DFT-PBEsol run on Al in Fm3̄m, randomly distributed substitutional Ti on Al sites, concentration of 12.0 per 100 host sites finished: mass per unit volume = 3.04 g/cm3, ΔV/V0 vs. the defect-free crystal with equal site count (uncertainty ≥ 0.5 percentage points) = -0.7 %
r²SCAN+rVV10 run on orthorhombic Pca2_1 Hf₀.₅Zr₀.₅O₂:Sr (3.12% of cation sites) with compensating vacancies on 1.56% and additional uncompensated vacancies on 3.12% of the O sites, no applied stress, one SQS realization with cell contents Zr₁₆Hf₁₅SrO₆₁ finished: mass per unit volume = 8.025 g/cm3, effective frequency of the polar phonons = 299 cm-1
rev-vdW-DF2 run on solid Pd(C8H12NO4)2 (C8H12NO4 has SMILES CCC(=N)C(C(=O)OC)=C([O-])OC), P21/c molecular crystal with 4 formula units in the primitive unit cell finished: volumetric mass density = 1.700 g/cm3, length of the unique-axis lattice vector = 8.090 Å
DFT-PBEsol run on NiAl in Pm3̄m, randomly distributed substitutional Mg on Al sites, 12% of Al sites, equivalent to 6.1 per 100 total lattice sites finished: mass per unit volume = 5.96 g/cm3, ΔV/V0 vs. the defect-free crystal with equal site count (uncertainty ≥ 0.5 percentage points) = 1.9 %
DFT-PBEsol run on a-Ru₃₀Ta₄₅N₂₅, melt-and-quench method (remark: a learned potential made the glass) finished: gravimetric density = 13.8 g/cm3
rev-vdW-DF2 run on solid In2(C12H26N2O2)2(Me)2 (C12H26N2O2 has SMILES CN(C)CCN(CC(C)(C)[O-])CC(C)(C)[O-]), P21/c molecular solid, 2 f.u. in each primitive cell, hypothetical packing borrowed from the analogous aluminum compound finished: volumetric mass density = 1.473 g/cm3, length of the unique-axis lattice vector = 15.493 Å
rev-vdW-DF2 run on solid Nd(C2H12B2N)3(thf) (C2H12B2N has SMILES [BH3-][N+]([BH3-])(C)C), molecular crystal, space group Pca21, 8 formula units per primitive cell, an ordered model of a disordered crystal finished: volumetric mass density = 1.271 g/cm3, minimum lattice parameter, min(a, b, c) = 10.308 Å, second-largest lattice constant = 20.360 Å, greatest of the three unit-cell edge lengths = 21.502 Å
r²SCAN+rVV10 run on tetragonal (P42/nmc) HfO2 with Y on 3.12% of the cation sites and V on 3.12% of the cation sites, stress-free, one quasi-random Hf30YVO64 cell (remark: the tetragonal cell is distorted, and is tetragonal only on average) finished: mass per unit volume = 10.153 g/cm3
r²SCAN+rVV10 run on monoclinic (P21/c) ZrO2 with Y on 12.5% of the cation sites, Si on 6.25% of the cation sites and compensating vacancies on 3.12% of the O sites, stress-free, one quasi-random Zr26Y4Si2O62 cell (remark: the monoclinic phase is strongly distorted) finished: mass per unit volume = 5.498 g/cm3, effective frequency of the polar phonons = 333 cm-1
DFT-PBEsol run on TiN in Fm-3m, randomly placed W atoms on Ti sites, 2.9 per 100 lattice sites, or 6% of the Ti sites finished: mass per unit volume = 6.18 g/cm3, ΔV/V0 vs. the defect-free crystal with equal site count (uncertainty ≥ 0.5 percentage points) = 0.4 %